{"compound": "quartz (SiO2)", "space_group": "#154", "system": "(F_O–Hf_Si) defect complex", "method": "hybrid DFT (HSE06)", "binding energy (positive if they attract) (Fermi level at the valence band's top) [eV]": 0.95, "binding energy (positive if they attract) (Fermi level at mid-gap) [eV]": 0.95, "binding energy (positive if they attract) (Fermi level at the conduction band's bottom) [eV]": 0.96}
{"compound": "h-BN", "system": "(Al_B–C_B) defect complex", "method": "hybrid DFT (HSE06)", "binding energy (positive if they attract) (Fermi level at the valence band's top) [eV]": 0.43, "binding energy (positive if they attract) (Fermi level at mid-gap) [eV]": 0.43, "binding energy (positive if they attract) (between neutral defects) [eV]": 0.17}
{"compound": "diamond cubic Si", "space_group": "Fd-3m", "system": "Te on Si's site next to Te on Si's site", "method": "hybrid DFT (HSE06)", "binding energy (positive if they attract) (Te_Si(+1) + Te_Si(+1) → Te_Si–Te_Si(+2)) [eV]": 1.06, "binding energy (positive if they attract) (Te_Si(0) + Te_Si(+1) → Te_Si–Te_Si(+1)) [eV]": 1.24, "binding energy (positive if they attract) (Te_Si(0) + Te_Si(0) → Te_Si–Te_Si(0)) [eV]": 1.19}
{"compound": "A-type La2O3", "system": "(Ge_La–Si_La) defect complex", "method": "hybrid DFT (HSE06)", "binding energy (positive if they attract) (Fermi level at the host's own trapped hole's level) [eV]": -0.13, "binding energy (positive if they attract) (Fermi level at mid-gap) [eV]": -0.13, "binding energy (positive if they attract) (between neutral defects) [eV]": 2.65}
{"compound": "alpha-Al2O3", "system": "(C_Al–Ga_Al) defect complex", "method": "DFT (r2SCAN)", "remark": "C_Al–Ga_Al(-4) has rearranged away from the named sites; the host may rearrange around C_Al–Ga_Al(-4); C_Al–Ga_Al(-4) may not be converged; the host may rearrange around C_Al(-3)", "binding energy (positive if they attract) (C_Al(-3) + Ga_Al(-1) → C_Al–Ga_Al(-4)) [eV]": 2.24}
{"compound": "wurtzite AlN", "space_group": "#186", "system": "(O_N–V_N) defect complex", "method": "hybrid DFT (HSE06)", "remark": "O_N–v_N(+4) may not be converged", "binding energy (positive if they attract) (Fermi level at the valence band's top) [eV]": -1.34}
{"compound": "4H-SiC", "space_group": "P63mc", "system": "B on C's site next to a vacancy of C", "method": "hybrid DFT (HSE06)", "binding energy (positive if they attract) (Fermi level at the valence band's top) [eV]": 0.47, "binding energy (positive if they attract) (Fermi level at mid-gap) [eV]": 1.16, "binding energy (positive if they attract) (Fermi level at the conduction band's bottom) [eV]": -0.17, "binding energy (positive if they attract) (between neutral defects) [eV]": 2.03}
{"compound": "HfZrO4", "space_group": "Pc", "system": "Sr on Hf's site next to a vacancy of O, an ordered alloy", "method": "DFT (r2SCAN)", "remark": "the host may rearrange around Sr_Hf–v_O(+2)", "binding energy (positive if they attract) (Sr_Hf(0) + v_O(+2) → Sr_Hf–v_O(+2)) [eV]": 1.08}
{"compound": "monoclinic HfO2", "space_group": "#14", "system": "(Mg_Hf–Y_Hf) defect complex", "method": "hybrid DFT (HSE06)", "binding energy (positive if they attract) (Fermi level at mid-gap) [eV]": -0.31, "binding energy (positive if they attract) (Fermi level at the conduction band's bottom) [eV]": -0.31, "binding energy (positive if they attract) (between neutral defects) [eV]": 0.81}
{"compound": "argutite (GeO2)", "system": "(Al_Ge–N_O) defect complex", "method": "hybrid DFT (HSE06)", "remark": "Al_Ge–N_O(+4) may not be converged; N_O(+5) can rearrange into a lower defect; N_O(+5) may not be converged; the host may rearrange around N_O(+5)", "binding energy (positive if they attract) (Fermi level at the valence band's top) [eV]": 3.08}
{"compound": "beta-Ga2O3", "system": "(N_O–N_O) defect complex", "method": "hybrid DFT (HSE06)", "binding energy (positive if they attract) (N_O(+1) + N_O(+2) → N_O–N_O(+3)) [eV]": 2.79, "binding energy (positive if they attract) (N_O(+1) + N_O(+1) → N_O–N_O(+2)) [eV]": 2.47, "binding energy (positive if they attract) (N_O(0) + N_O(0) → N_O–N_O(0)) [eV]": 1.93, "binding energy (positive if they attract) (N_O(-1) + N_O(-1) → N_O–N_O(-2)) [eV]": -0.45}
{"compound": "zinc-blende InP", "space_group": "F-43m", "system": "Cd on In's site next to Cd on In's site", "method": "hybrid DFT (HSE06)", "binding energy (positive if they attract) (Fermi level at mid-gap) [eV]": -0.30, "binding energy (positive if they attract) (Fermi level at the conduction band's bottom) [eV]": -0.30}
{"compound": "rhombohedral LaAlO3", "space_group": "R-3c", "system": "Ca on La's site next to a vacancy of La", "method": "PBE0", "remark": "Ca_La–v_La(-4) may not be converged", "binding energy (positive if they attract) (Ca_La(-1) + v_La(-3) → Ca_La–v_La(-4)) [eV]": -0.42}
{"compound": "fluorite CaF2", "system": "(O_F–V_Ca) defect complex", "method": "hybrid DFT (HSE06)", "remark": "O_F–v_Ca(+1) can rearrange into a lower defect; the host may rearrange around O_F–v_Ca(+1); O_F–v_Ca can rearrange into a lower defect; the host may rearrange around O_F(+1); the host may rearrange around v_Ca(0)", "binding energy (positive if they attract) (O_F(+1) + v_Ca(0) → O_F–v_Ca(+1)) [eV]": 3.02}
{"compound": "m-ZrO2", "system": "(Sr_Zr–Y_Zr) defect complex", "method": "DFT (r2SCAN)", "remark": "the host may rearrange around Sr_Zr–Y_Zr(-1); the host may rearrange around Sr_Zr(0)", "binding energy (positive if they attract) (Sr_Zr(0) + Y_Zr(-1) → Sr_Zr–Y_Zr(-1)) [eV]": 0.48}
{"compound": "zincblende GaAs", "space_group": "#216", "system": "(Ga_As–V_As) defect complex", "method": "hybrid DFT (HSE06)", "remark": "Ga_As–v_As can rearrange into a lower defect; v_As can rearrange into a lower defect", "binding energy (positive if they attract) (Fermi level at the valence band's top) [eV]": 0.43, "binding energy (positive if they attract) (Fermi level at mid-gap) [eV]": 0.86, "binding energy (positive if they attract) (between neutral defects) [eV]": 1.24}